oxygen vacancy in amorphous InGaZnO4 (cooling rate 3 K/ps) by HISS (remark: a learned potential made the glass; not checked against measurements) => standard deviation over sites of the lowest single-hop barrier (charge +2, the vacancy moves) 0.47 eV
alpha-quartz SiO2 (P3221), Ga on Si's site, in its lowest form at each charge by HSE06 (remark: not checked against measurements) => relaxation volume (charge 0) 10.0 Å³
diamond cubic Si, substitutional vanadium by r2SCAN => distance from the V atom to its nearest neighbour, Si (charge -1) 2.41 Å, displacement of the V atom from the lattice site (charge -1) 0.11 Å
polar o-HfO2 (110) (bulk Pmn2_1, free-standing slab, 5 cation layers), H2O adsorbed on both surfaces at 2 per 47 Å² each, indexed to lattice parameters 3.4, 5.1 and 3.8 Å by r2SCAN+rVV10 (remark: not checked against measurements) => surface stress along the cell's 7.23 Å edge (positive if tensile) 1.30 N/m, surface stress perpendicular to the cell's 7.23 Å edge (positive if tensile) 2.41 N/m, magnitude of the shear surface stress along the cell's 7.23 Å edge 1.03 N/m